DFT results

According to CHGNet 0.3.0+D3(BJ) (machine-learned potential), dialuminum tritelluride in R3 (+3% shear strain between [1-100] and [0001]) has an energy relative to the unstrained cell of 0.370 meV/atom and a shear stress of 0.111 GPa.

At the r2SCAN level, L12 Pd3Sc shows an elastic constant C44 of 88.75 GPa, a Poisson's ratio (Hill average) of 0.322, a longitudinal speed of sound in a polycrystal of 5.084 km/s, a transverse speed of sound in a polycrystal of 2.607 km/s and an elastic Debye temperature of 346.7 K.